First-principles data

amorphous GaZnO_x (Ga/Zn = 1/2), O atom (bonded to 3 Zn; 3.95 Å from the defect) at an O vacancy (charge +2; the missing O was bonded to 1 Ga and 2 Zn; nearest metals Zn at 2.4 Å, Ga at 2.4 Å, Zn at 3.0 Å, Zn at 3.2 Å and Zn at 3.5 Å) | HSE06 on r2SCAN geometries (remark: such values missed their lab check; a learned potential made the glass) | NQCC C_Q for ¹⁷O 4.62 MHz
surface step BH3* + Cl* → BH2* + HCl* on an Ru(0001) slab carrying 5.9 preadsorbed Cl atoms per nm², A = 1.02 nm² | rev-vdW-DF2 (remark: not checked against measurements) | energy of reaction with all species adsorbed separately 0.72 eV
tetragonal rutile SnO2, N_O-N_O complex, charge -1, spin 1/2, about Cs symmetry, nucleus: Sn with 1 N at 2.02 Å and 5 O at 2.08 to 2.10 Å, 4.18 Å from the atom with the most spin, mean of 2 alike | DD-PBE0 on HSE06 geometries | atomic spin population (Voronoi partitioning) 0.000 electrons
aqueous TaO(OH)2-OTaO(OH)2 + F⁻ reaction (Ta–O cleavage, Ta2O5 cluster model), +1 explicit H₂O, etchant 1 mol/L, metal coordinates the incoming group first | r2SCAN-D4/SMD//B3LYP-D4 (remark: this method missed its lab check; includes the metal's uptake of water; the metal may hold too few waters; with so few waters the separated reactants lie too high, so the etchant seems too reactive; forms with a further bridge, which can be much lower, were left out) | complexation free energy at 25 °C (reactant complex minus separated reactants) -52.1 kJ mol⁻¹ | relative Gibbs energy ΔG of the intermediate (bond uncleaved, incoming non-water group bound to the metal, 25 °C, separated reactants as zero) -106.7 kJ mol⁻¹ | G_rel(TS2) at 25 °C (Ta–O bond rupture, isolated reactants = 0) -62.9 kJ mol⁻¹ | ΔG of the product complex vs. separated reactants (25 °C) -68.2 kJ mol⁻¹